hydroxylated α-Al2O3(1-102), with 4.1 terminal OH and 4.1 bridging OH per nm², after adsorbing 6.6 HCl per nm², periodic surface cell, 1.22 nm² in area
functional: r2SCAN+rVV10
remark: a rebuilt layer, which a real surface needn't reach; from a provisional projection; the starting surface has a lower form
mean H-O ICOHP for added H bonded to 1 O: -8.88 eV
ICOBI bond index of the H–O bonds, averaged over added H with O coordination number 1: 0.73

rutile-type GeO2(110) slab with 3.7 HCl per nm² adsorbed on its originally bare surface, periodic surface cell, 1.07 nm² in area
functional: r2SCAN+rVV10
remark: from a provisional projection; sensitive to the slab's thickness
mean H-O ICOHP for added H bonded to 1 O: -8.78 eV
ICOBI bond index of the H–O bonds, averaged over added H with O coordination number 1: 0.72

initially uncovered monoclinic-phase WO3 (001) facet following adsorption of 5.5 HF per square nanometre, periodic surface cell, 1.08 nm² in area
functional: r2SCAN+rVV10
remark: from a provisional projection
mean H-O ICOHP for added H bonded to 1 O: -8.40 eV
ICOBI bond index of the H–O bonds, averaged over added H with O coordination number 1: 0.65

initially bare anatase TiO2(001), after adsorbing 0.8 HBr per nm², 1.28 nm² cell
functional: r2SCAN+rVV10
remark: a rebuilt layer, which a real surface needn't reach; from a provisional projection; the starting surface has a lower form
mean H-O ICOHP for added H bonded to 1 O: -9.44 eV
ICOBI bond index of the H–O bonds, averaged over added H with O coordination number 1: 0.79

hexagonal La2O3(0001), originally bare, with an adsorbed HF density of 1.7 nm⁻², periodic surface cell, 1.20 nm² in area
functional: r2SCAN+rVV10
remark: a rebuilt layer, which a real surface needn't reach; from a provisional projection
mean H-O ICOHP for added H bonded to 1 O: -9.46 eV
ICOBI bond index of the H–O bonds, averaged over added H with O coordination number 1: 0.83